amorphous As36In7Se57 by r2SCAN+rVV10 (remark: a learned potential made the glass) → gravimetric density 4.634 g/cm³, modulus of elasticity in tension 17.863 GPa, ⟨CN⟩ 2.620, average nearest-neighbor bond length 2.484 Å, E_form -0.122 eV per atom